Computed values

crystal; case; functional; remark; result
bare Mo(110) vs. a-SiO2 (4.1 OH/nm²); "initial uptake of GaCl3 after the inhibitor aniline (100 Pa; a layer with a one-molecule gap in each cell wherever it stays), p_precursor = 10 Pa"; transition-state theory on rev-vdW-DF2//r²SCAN+rVV10 (no better than guessing on published processes); "this method missed its lab check on sticking probabilities; first steps on ideal surfaces, not a film's selectivity; one patch of a glass that a learned potential made; the slab has a lower form; this approach missed its lab check on selectivity; uptake on Mo(110) may be too high"; "log10 of the relative uptake rate on Mo(110) versus SiO2 at 150 °C 1.0; log10 of the relative uptake rate on Mo(110) versus SiO2 at 250 °C 1.5; log10 of the relative uptake rate on Mo(110) versus SiO2 at 350 °C 2.0"
amorphous 2:1:2 indium-gallium-zinc oxide; "In atom (neighbours O at 2.05, 2.19, 2.21, 2.31 and 2.49 Å; H at 1.84 Å; nearest metal In at 2.94 Å; 1.84 Å from the defect) at an O vacancy holding one H (charge -1; as H on metal; the missing O was bonded to 2 In and 2 Zn; nearest metals In at 2.2 Å, In at 2.2 Å, Zn at 2.5 Å, Zn at 2.9 Å and Zn at 3.0 Å)"; r2SCAN; "not checked against measurements; a learned potential made the glass; it may ionize in a larger cell; metals trap two of the electrons, and in HSE06 such forms are almost never as stable as charge +1; includes a lasting rearrangement of the glass; without the cell's charged background, about 0.2 eV higher per unit of positive charge; with the core hole its sign may differ"; "initial-state ΔBE(In 1s) vs. the In mean in the defect-free film -0.04 eV; In 1s binding energy shift without final-state effects, relative to the same atom in the absence of the defect -0.31 eV"
CF3C(O)O* on Ir(211); -; r²SCAN+rVV10//rev-vdW-DF2; the same calculation in rev-vdW-DF2 missed its lab check; energy of formation from H2O(g), CH4(g), HF(g) and H2(g) 3.19 eV
methylated a-SiO2 slab modeling SiOCH, bearing 2.8 Si-CH3 groups and 1.4 OH groups per nm²; "reaction O-H* + Ru(EtCp)2 → O-Ru(EtCp)* + EtCpH (Ru(EtCp)2 = bis(ethylcyclopentadienyl)ruthenium) at a full inhibitor layer of butyltrihydroxysilane (bound by Si(nBu)(OH)3 → SiC4H11O3* + H*; 2.8 per nm²), 1.45 nm² surface unit cell"; r²SCAN+rVV10; "one patch of a glass that a learned potential made; the slab may have a lower form"; "Bader atomic charge of the O atom taking part in the reaction, at the transition state -1.45 e; Bader atomic charge of the H atom taking part in the reaction, at the transition state 0.46 e; Bader atomic charge of the Ru atom taking part in the reaction, at the transition state 0.83 e; Bader atomic charge of the C atom taking part in the reaction, at the transition state -0.23 e"
monolayer MoSe2 with an adsorbed Ir_5 cluster; no reaction with the surface; r²SCAN+rVV10; this method missed its lab check; energy of the heaped or upright form less the flat-lying form -1.58 eV
amorphous In-Ga-Zn oxide (In:Ga:Zn = 4:2:3); "In atom (bonded to 5 O; 3.83 Å from the defect) at an O vacancy holding one H (charge +1; as H on metal; the missing O was bonded to 3 In; nearest metals In at 2.0 Å, In at 2.5 Å, Zn at 2.8 Å, In at 2.9 Å and In at 3.3 Å)"; r2SCAN; "not checked against measurements; a learned potential made the glass; without the cell's charged background, about 0.2 eV higher per unit of positive charge; with the core hole its sign may differ"; "initial-state ΔBE(In 1s) vs. the In mean in the defect-free film 0.16 eV; In 1s binding energy shift without final-state effects, relative to the same atom in the absence of the defect -0.06 eV"
the gas-phase dissociation HNEt2 → NHEt + C2H5; parent molecule: diethylamine; ωB97M-V//ωB97X-D3(BJ); not checked against measurements; BDE(0 K) 3.44 eV
GeH4 on the bare (001) surface of TiSi2 in the C54 structure; undissociated, 0.64 molecules/nm²; RPBE; "partly dissociated, with a bond stretched by over 18%; the thin slab distorts; the surface is metastable, as it has a lower form; at best metastable, as a reacted form is lower in r2SCAN+rVV10"; shortest H_ads–Ti_surf bond distance 1.90 Å
Si(100)-(2×1) slab with one OH at the same end of every dimer in a row and one H at the opposite end; "N atom (in C8H25N4Zr; bonded to 2 C and Zr; one of 3 alike) of reacted Zr(NMe2)4 (turned into C8H25N4Zr (with H from the slab, on O)), surface coverage 0.85 nm⁻²"; r²SCAN+rVV10; other products may be lower; "N-C bond distance 1.44 Å; N-Zr bond distance 2.06 Å; height along the surface normal, measured from the adsorbate-free slab's topmost heavy atom 3.2 Å"
the gas-phase dissociative electron attachment e⁻ + GeCl2(NH2)2 → GeCl2(NH2)⁻ + NH2; -; r²SCAN-D4//ωB97X-D3(BJ); not checked against measurements; Eth (thermochemical, 0 K) 0.39 eV
H interstitial in an amorphous In-Zn mixed oxide (In:Zn = 1:5 by moles of metal); structure 4, 150 atoms per cell; HISS; "a learned potential made the glass; the activation energy is too high, to judge by measurements"; effective long-range hopping barrier with the deepest site as energy zero, charge +1 1.23 eV
bare Pt(111); one impact of a neutral 14.3 eV Xe atom, incident at 45° from the normal, on a line that passes 0.94 Å from Pt at the top and 1.90 Å from Pt at the top, slab at 0 K, at the moment of the greatest force on the projectile; PBEsol on r²SCAN geometries; "not checked against measurements; one trajectory, not a mean"; potential energy U, with U = 0 for the slab at rest and the projectile infinitely far away 4.35 eV